- K2N2F (C2/m): HSE06 max. abs. magnetic moment per N atom (within atomic spheres) 0.15 Bohr magnetons
- TlMn4O8 (C2/m): HSE06 max. abs. magnetic moment per Mn atom (within atomic spheres) 3.47 Bohr magnetons